Computed values

Calculations on a substitutional lead impurity at the zinc site in sphalerite (zinc(II) sulfide) (charge +2, atom: S with 3 Zn at 2.42 Å and 1 Pb at 2.52 Å, 2.5 Å from the defect) with HSE06 ΔSCF on r²SCAN geometries (remark: such values missed their lab check, which had only other elements) yield a S 2p core-level shift relative to the perfect crystal of 1.34 eV.
Calculations on a defect pair of sulfur on a lattice site and sulfur on a lattice site in cubic diamond (carbon) (charge +2, atom: S with 3 C at 1.67 to 1.68 Å and 1 S at 2.22 Å, part of the defect) with HSE06 ΔSCF on r²SCAN geometries (remark: such values missed their lab check, which had only other elements; one k-point can split like atoms by about 0.3 eV) yield a S 2p core-level shift with respect to S_C in the +2 charge state of -2.56 eV.
Calculations on an S atom (bonded to 3 W at 2.36 to 2.38 Å; 3.2 Å from the defect's centre; 1.4 Å into the monolayer WS2 from the other interface) at an S vacancy (charge -1; spin moment 1 μB; 1.5 Å into the monolayer WS2 from the interface) in a stack of amorphous HfO2 on monolayer WS2 with HSE06 ΔSCF on HSE06+D3(BJ) geometries (remark: atoms' shifts narrowly missed their lab check; one small model of the interface; the mean of any spin-split line) yield a sulfur 2p binding-energy shift relative to the mean line inside defect-free monolayer WS₂ of -0.65 eV.